Calculated properties

Crystal; System; Functional; Remark; Result
graphite(0001); one impact of a neutral 14 eV Ar atom, incident at 60° from the normal, on a line that passes 1.74 Å from C at the top and 1.03 Å from C at the top, slab at 0 K, depths below the host's highest atom, negative above it; r²SCAN molecular dynamics; one trajectory, not a mean; "kinetic energy of the impinging particle at a simulation time of 1.3 fs 14.03 eV; kinetic energy of the impinging particle at a simulation time of 9.2 fs 14.01 eV; kinetic energy of the impinging particle at a simulation time of 17.1 fs 13.88 eV; kinetic energy of the impinging particle at a simulation time of 25.1 fs 13.41 eV; kinetic energy of the impinging particle at a simulation time of 33.3 fs 12.27 eV; kinetic energy of the impinging particle at a simulation time of 41.9 fs 10.85 eV"
one-layer-thick 2D MoS2; one impact of a neutral 75 eV Ar atom, at normal incidence, aiming point 0.1 Å from the center of the largest gap between surface atoms, line of incidence 1.73 and 1.87 Å from two surface S atoms, substrate at 0 K, depths relative to the highest substrate atom, positive into the substrate; r²SCAN molecular dynamics; one trajectory, not a mean; "kinetic energy of the impinging particle at a simulation time of 0.7 fs 75.02 eV; kinetic energy of the impinging particle at a simulation time of 4.1 fs 74.86 eV; kinetic energy of the impinging particle at a simulation time of 7.5 fs 73.80 eV; kinetic energy of the impinging particle at a simulation time of 11 fs 69.88 eV; kinetic energy of the impinging particle at a simulation time of 14.6 fs 61.37 eV; kinetic energy of the impinging particle at a simulation time of 18.5 fs 53.13 eV"
bare W(100); one impact of a neutral 8 eV He atom, incident along the normal, on a line that passes 0.90 Å from W at the top and 1.31 Å from W 1.5 Å below the top, slab at 0 K, depths below the host's highest atom, negative above it; r²SCAN molecular dynamics; one trajectory, not a mean; "kinetic energy of the impinging particle at a simulation time of 0.7 fs 7.96 eV; kinetic energy of the impinging particle at a simulation time of 4 fs 7.86 eV; kinetic energy of the impinging particle at a simulation time of 7.3 fs 7.62 eV; kinetic energy of the impinging particle at a simulation time of 10.8 fs 6.66 eV; kinetic energy of the impinging particle at a simulation time of 14.7 fs 2.20 eV; kinetic energy of the impinging particle at a simulation time of 15.5 fs 2.49 eV"
bare Si(100)-p(2×2) surface with asymmetric dimers; one impact of a neutral 12 eV H atom, incident along the normal, aimed at a point 0.1 Å from the middle of the widest gap between the top atoms, on a line that passes 2.00 Å from Si 1.4 Å below the top and 0.10 Å from Si 2.7 Å below the top, slab at 0 K, depths below the host's highest atom, negative above it; r²SCAN molecular dynamics; one trajectory, not a mean; "kinetic energy of the impinging particle at a simulation time of 7.9 fs 10.40 eV; kinetic energy of the impinging particle at a simulation time of 9.2 fs 10.69 eV; kinetic energy of the impinging particle at a simulation time of 12 fs 10.55 eV; kinetic energy of the impinging particle at a simulation time of 13.4 fs 10.61 eV; kinetic energy of the impinging particle at a simulation time of 14.8 fs 10.57 eV; kinetic energy of the impinging particle at a simulation time of 17.7 fs 10.27 eV"
adsorbate-free Pt(111); one impact of a neutral 6.8 eV Xe atom, 30° off-normal incidence, aimed along a line 1.18 Å from one top-layer Pt atom and 1.58 Å from another, substrate temperature 0 K, depths relative to the highest substrate atom, negative above it; r²SCAN molecular dynamics; one trajectory, not a mean; "kinetic energy of the impinging particle at a simulation time of 1.3 fs 6.87 eV; kinetic energy of the impinging particle at a simulation time of 24 fs 6.92 eV; kinetic energy of the impinging particle at a simulation time of 44.4 fs 6.85 eV; kinetic energy of the impinging particle at a simulation time of 65.1 fs 6.34 eV; kinetic energy of the impinging particle at a simulation time of 88.1 fs 3.40 eV; kinetic energy of the impinging particle at a simulation time of 93.9 fs 2.51 eV"
NH2/NH-terminated amorphous Si3N4 after structural rearrangement; one impact of a neutral 35 eV Ar atom, incident along the normal, aimed at a point 0.1 Å from the middle of the widest gap between the top atoms, on a line that passes 1.87 Å from H 2.1 Å below the top and 0.54 Å from N 3.1 Å below the top, slab at 0 K, depths below the host's highest atom, negative above it; r²SCAN molecular dynamics; "the total energy wasn't well conserved; one trajectory, not a mean; a learned potential made the glass"; "kinetic energy of the impinging particle at a simulation time of 42.4 fs 5.51 eV; kinetic energy of the impinging particle at a simulation time of 96.5 fs 0.75 eV; kinetic energy of the impinging particle at a simulation time of 208.5 fs 0.91 eV; kinetic energy of the impinging particle at a simulation time of 254.4 fs 1.92 eV; kinetic energy of the impinging particle at a simulation time of 313.1 fs 2.25 eV"
Mo(110), with half a layer of O in threefold hollows (2×1); one impact of a neutral 25 eV Ar atom, incident along the normal, aimed at a point 0.1 Å from the highest Mo atom, on a line that passes 1.77 Å from O 1.1 Å above the top and 1.78 Å from O 1.1 Å above the top, slab at 0 K, depths below the host's highest atom, negative above it; r²SCAN molecular dynamics; one trajectory, not a mean; "kinetic energy of the impinging particle at a simulation time of 41.1 fs 7.21 eV; kinetic energy of the impinging particle at a simulation time of 51.9 fs 8.04 eV; kinetic energy of the impinging particle at a simulation time of 62.2 fs 8.20 eV; kinetic energy of the impinging particle at a simulation time of 72.6 fs 8.21 eV; kinetic energy of the impinging particle at a simulation time of 93.2 fs 8.24 eV; kinetic energy of the impinging particle at a simulation time of 103.5 fs 8.25 eV"
adsorbate-free Ru(0001); one impact of a neutral 5 eV H atom, at normal incidence, aiming point 0.1 Å from the highest Ru atom, line of incidence 0.10 Å from surface Ru and 1.48 Å from Ru at a depth of 2.0 Å, substrate at 0 K, depths relative to the highest substrate atom, positive into the substrate; r²SCAN molecular dynamics; "one trajectory, not a mean; leaves out the loss to the electrons, which may be larger"; kinetic energy of the impinging particle at a simulation time of 10.3 fs 5.92 eV
clean MgO(100) surface; one impact of a neutral 35 eV Ar atom, incident along the normal, on a line that passes 1.09 Å from O at the top and 1.11 Å from Mg at the top, slab at 0 K, depths below the host's highest atom, negative above it; r²SCAN molecular dynamics; "the total energy wasn't well conserved; one trajectory, not a mean"; "kinetic energy of the impinging particle at a simulation time of 0.7 fs 35.04 eV; kinetic energy of the impinging particle at a simulation time of 5.5 fs 35.06 eV; kinetic energy of the impinging particle at a simulation time of 10.4 fs 34.93 eV; kinetic energy of the impinging particle at a simulation time of 15.2 fs 33.75 eV; kinetic energy of the impinging particle at a simulation time of 20.3 fs 27.40 eV; kinetic energy of the impinging particle at a simulation time of 24.6 fs 15.66 eV"
adsorbate-free Cu(111); one impact of a neutral 5 eV F atom, at normal incidence, aiming point 0.1 Å from the highest Cu atom, line of incidence 0.10 Å from surface Cu and 1.36 Å from Cu at a depth of 2.1 Å, substrate at 0 K, depths relative to the highest substrate atom, positive into the substrate; r²SCAN molecular dynamics; "the total energy wasn't well conserved; one trajectory, not a mean"; "kinetic energy of the impinging particle at a simulation time of 54.6 fs 1.72 eV; kinetic energy of the impinging particle at a simulation time of 70.7 fs 1.28 eV"